| crystal | system | functional | remark | result |
|---|---|---|---|---|
| Ru(0001) with a quarter monolayer of atomic oxygen adsorbed at hcp hollows in a (2×2) arrangement | surface Ru atom (bonded to 9 Ru, and to F of the adsorbate; 1.2 Å below the adsorbate-free surface's top heavy atom; one of 2 alike) beside intact adsorbed MoF6, adsorbed at an areal density of 0.99/nm² | PBEsol ΔSCF on r²SCAN+rVV10 geometries | its lab check passed, but had no case like this; partly dissociated, with a bond stretched by over 18% | ruthenium 3d5/2 electron binding energy below the Fermi level after calibration against a single experimental peak 279.76 eV; Ru 3d5/2 BE shift from the substrate signal -0.23 eV |
| bare RuAl (110) substrate | surface Ru atom (bonded to 6 Al and 4 Ru, and to Cl of the adsorbate; 0.1 Å above the adsorbate-free surface's top heavy atom; one of 2 alike) beside intact adsorbed SiH2Cl2, adsorbed at an areal density of 1.00/nm² | RPBE ΔSCF on r²SCAN+rVV10 geometries | its lab check passed, but had no case like this; its calibration, in a metal, may not carry over; at best metastable, as a reacted form is lower | ruthenium 3d5/2 electron binding energy below the Fermi level after calibration against a single experimental peak 278.70 eV |